Calculated properties

At the RPBE level, Si-site Sb (Sb_Si) in B20 cobalt monosilicide (remark: a doubtful electronic state; not checked against measurements) shows a lowest principal elastic dipole moment (positive sign: defect expands the lattice) of 12.4 eV, an intermediate eigenvalue of the elastic dipole tensor (positive for lattice expansion) of 12.4 eV and a maximum eigenvalue of the elastic dipole tensor P_ij (positive = expansive) of 15.7 eV.
At the r2SCAN level, C in an interstitial position (Cᵢ) in zinc blende SiGe (ordered alloy, ground-state structure in each charge state) (remark: not checked against measurements) shows a lowest eigenvalue of the elastic dipole tensor in charge state +1, with the Fermi level at the VBM (positive for lattice expansion) of -4.0 eV, a second-largest principal value of the elastic dipole tensor P_ij at q = +1 with the Fermi level at the valence band edge (positive sign for expansion) of 6.8 eV and an elastic dipole tensor, max. principal value (q = +1, E_F at VBM, > 0 for expansion) of 14.8 eV.
According to r2SCAN, F on O's site next to interstitial F in alpha-quartz SiO2 (space group P3221) (in its lowest form at each charge) (remark: not checked against measurements) has a lowest eigenvalue of the elastic dipole tensor in charge state 0 (positive for lattice expansion) of 3.2 eV, a middle principal value of the elastic dipole tensor P_ij at q = 0 (positive = expands the crystal) of 8.0 eV and a P_1 in the 0 charge state (elastic dipole principal values ordered P_1 ≥ P_2 ≥ P_3, positive for dilatation of the crystal) of 11.3 eV.
At the DD-r²SCAN level, interstitial Si in diamond cubic Si (space group Fd-3m) (in its lowest form at each charge) shows a lowest eigenvalue of the elastic dipole tensor in charge state 0 (positive for lattice expansion) of 2.6 eV, a middle principal value of the elastic dipole tensor P_ij at q = 0 (positive = expands the crystal) of 6.0 eV and a P_1 in the 0 charge state (elastic dipole principal values ordered P_1 ≥ P_2 ≥ P_3, positive for dilatation of the crystal) of 14.4 eV.
At the DD-r²SCAN level, the H-H pair (Hᵢ–Hᵢ) in HfO₂ (hafnia) (space group Pca2₁) (ground-state configuration in each charge state) (remark: the pair may not be bound; not checked against measurements) shows a lowest eigenvalue of the elastic dipole tensor in charge state +2, with the Fermi level at the VBM (positive for lattice expansion) of -1.7 eV, a second-largest principal value of the elastic dipole tensor P_ij at q = +2 with the Fermi level at the valence band edge (positive sign for expansion) of 5.3 eV and an elastic dipole tensor, max. principal value (q = +2, E_F at VBM, > 0 for expansion) of 11.2 eV.
According to r2SCAN, the B-H pair (B_C–Hᵢ) in 4H-silicon carbide (space group P6₃mc) (ground-state configuration in each charge state) (remark: the pair may not be bound; not checked against measurements) has a lowest eigenvalue of the elastic dipole tensor in charge state -2, with the Fermi level at the VBM (positive for lattice expansion) of 6.5 eV, a second-largest principal value of the elastic dipole tensor P_ij at q = -2 with the Fermi level at the valence band edge (positive sign for expansion) of 8.9 eV and an elastic dipole tensor, max. principal value (q = -2, E_F at VBM, > 0 for expansion) of 20.1 eV.
At the DD-r²SCAN level, the C-N pair (C_O–N_O) in HfZrO₄ (HZO) (space group Pc) (ordered alloy, ground-state structure in each charge state) (remark: the supercell may bias an open shell's anisotropy; not checked against measurements) shows a lowest eigenvalue of the elastic dipole tensor in charge state 0 (positive for lattice expansion) of -11.9 eV, a middle principal value of the elastic dipole tensor P_ij at q = 0 (positive = expands the crystal) of 8.6 eV and a P_1 in the 0 charge state (elastic dipole principal values ordered P_1 ≥ P_2 ≥ P_3, positive for dilatation of the crystal) of 18.5 eV.
According to HSE06, O-site Te (Te_O) in monoclinic gallium(III) oxide (ground-state configuration in each charge state) (remark: not checked against measurements) has a lowest eigenvalue of the elastic dipole tensor in charge state 0 (positive for lattice expansion) of 23.5 eV, a middle principal value of the elastic dipole tensor P_ij at q = 0 (positive = expands the crystal) of 24.1 eV and a P_1 in the 0 charge state (elastic dipole principal values ordered P_1 ≥ P_2 ≥ P_3, positive for dilatation of the crystal) of 33.9 eV.